## RhLa4Te3 (space group P2/c, No. 13)
r²SCAN+rVV10 results
E_form: -1.5 eV per atom

## HgXe35 (30-32) surface (space group P-6m2, No. 187)
r²SCAN+rVV10 results
surface energy γ: 0.1 J m-2